DFT results

* bare Mo(110), trimethoxy(propyl)silane adsorbed, 1.12 nm² cell: transition-state theory on rev-vdW-DF2//r²SCAN+rVV10 (remark: this method missed its lab check on desorption; the adsorbed molecule has a nearly broken bond) Arrhenius activation energy for molecular desorption (250 °C) 1.71 eV, lg(k_des/s⁻¹), molecular desorption, T = 150 °C 1.1, lg(k_des/s⁻¹), molecular desorption, T = 250 °C 5.0, lg(k_des/s⁻¹), molecular desorption, T = 350 °C 7.6, lg(k_des/s⁻¹), molecular desorption, T = 450 °C 9.5
* amorphous Si₃N₄ film surface with NH₂ and NH site densities of 4.3 and 4.3 nm⁻², respectively, MoF6 adsorbed on a full inhibitor layer of acetic acid (bound by AcOH + NH2* → C2H3O2* + NH3; 4.3 per nm²), less one molecule per cell,, 1.16 nm² periodic slab model: transition-state theory on HSE06-D3(BJ)//r²SCAN+rVV10 (remark: not checked against measurements; one patch of a glass that a learned potential made; the slab has a lower form; with estimated vibrations) Arrhenius activation energy for molecular desorption (400 °C) 0.66 eV, lg(k_des/s⁻¹), molecular desorption, T = 250 °C 10.8, lg(k_des/s⁻¹), molecular desorption, T = 400 °C 12.2, lg(k_des/s⁻¹), molecular desorption, T = 550 °C 13.1